Computed values

Co2VTe3 in P21/m, no. 11 by r²SCAN+rVV10 -> D(E_F) 0.39 per eV per atom
BaCoZnGa2 in P4/mmm, no. 123 by r²SCAN -> D(E_F) 0.30 per eV per atom
Ni5Si in Amm2 by r²SCAN -> D(E_F) 1.01 per eV per atom
CuAu8Sn2 in Immm, no. 71 by r²SCAN -> D(E_F) 0.30 per eV per atom
Ru2PtGa3 in Cmmm, no. 65 by r²SCAN -> D(E_F) 0.21 per eV per atom
Hf2MoZn2 in Cmmm by r²SCAN -> D(E_F) 0.73 per eV per atom
Hf3Ir5B2 in P4/mbm by r²SCAN -> D(E_F) 0.23 per eV per atom
Hf6AuGa in Pm-3, no. 200 by r²SCAN -> D(E_F) 0.85 per eV per atom